DFT results

| formula | space group | case | theory | remark | result |
|---|---|---|---|---|---|
| ZnInGaO4 (IGZO) | R3m | Mg interstitial | HSE06 + a hydrogenic model with r²SCAN's band mass | a lower state may be missing; the host's gap may be too narrow; this method missed its lab check | (2+/+) thermodynamic transition level above the valence band edge 2.93 eV; (2+/+) thermodynamic transition level below the conduction band edge 0.11 eV; (+/0) thermodynamic transition level above the valence band edge 3.01 eV; donor ionization energy (+/0) 0.03 eV |
| W(CO)6 on the pristine trigonal α-quartz SiO2 (0001) surface closed by siloxane bridges | - | coverage 0.70 per nm², intact | r²SCAN+rVV10 | - | minimum non-bonding separation of adsorbate O from surface Si 3.25 Å |